Simulation summary

crystal & symmetry & system & theory & remark & [ρ(B) − ρ(0)]/ρ(0) (orbital, B ⊥ J, mean of three axes, Bλ = 100 T nm) [%] & [ρ(B) − ρ(0)]/ρ(0) (orbital, B ⊥ J, mean of three axes, Bλ = 1000 T nm) [%] & orbital Δρ/ρ (B ∥ I, three-axis average, Bℓ = 100 T nm) [%] & orbital Δρ/ρ (B ∥ I, three-axis average, Bℓ = 1000 T nm) [%] \\
\hline
PbCaLi & #187 & at the r2SCAN equilibrium geometry & HSE06 + Boltzmann transport with a constant mean free path & not checked against measurements & 1.4 & 37 & 0.32 & 3.8 \\
Pd2Ga & Pnma & r2SCAN structure, axes b < a < c & r2SCAN+SOC + Boltzmann transport with a constant mean free path & not checked against measurements & 2.6 & 59 & 1.0 & 19 \\
Al5Mo & R-3c & r2SCAN structure & r2SCAN+SOC + Boltzmann transport with a constant mean free path & not checked against measurements & 1.8 & 33 & 0.85 & 19 \\
TiNiSi-type AlPdY & - & at the r2SCAN equilibrium geometry, lattice constants ordered b < a < c & r2SCAN + Boltzmann transport with a constant mean free path & not checked against measurements & 2.1 & 43 & 0.78 & 13 \\
TlSc$_3$B & #221 & at the r2SCAN equilibrium geometry & PBEsol + Boltzmann transport with a constant mean free path & not checked against measurements & 0.61 & 19 & 0.18 & 5.1 \\
B2 RhSc & - & at the r2SCAN equilibrium geometry & LAK + Boltzmann transport with a constant mean free path & not checked against measurements & 2.8 & 63 & 0.29 & 2.5 \\
AuHf & #129 & at the r2SCAN equilibrium geometry & r2SCAN+SOC + Boltzmann transport with a constant mean free path & not checked against measurements & 0.64 & 23 & 0.20 & 5.6 \\
TaCr2 & P63/mmc & r2SCAN structure & LAK + Boltzmann transport with a constant mean free path & not checked against measurements & 1.2 & 27 & 0.34 & 6.5 \\
CaPtSi & P21/c & r2SCAN structure, axes b < a < c & HSE06 + Boltzmann transport with a constant mean free path & not checked against measurements & 1.3 & 60 & 0.46 & 12 \\
molybdenum phosphide & #187 & at the r2SCAN equilibrium geometry & r2SCAN+SOC + Boltzmann transport with a constant mean free path & not checked against measurements & 0.17 & 7.9 & 0.052 & 3.1 \\
Ga$_5$Pd & #140 & at the r2SCAN equilibrium geometry & r2SCAN + Boltzmann transport with a constant mean free path & not checked against measurements & 4.2 & 110 & 1.9 & 28 \\
BaGa2H2 & P-3m1 & r2SCAN structure & HSE06 + Boltzmann transport with a constant mean free path & not checked against measurements; its Fermi surface is small, so slight doping could change this greatly & 4.5 & 230 & 1.1 & 23 \\